DFT (r2SCAN) run on zinc-blende CdS, interstitial cobalt atom (Co_i) finished: shortest Co–S bond length, q = +2 = 2.36 Å, shortest Co–S bond length, q = +1 = 2.29 Å